First-principles data

r²SCAN run on MgPbO2 (P4mm) finished: calculated smallest direct gap = 2.431 eV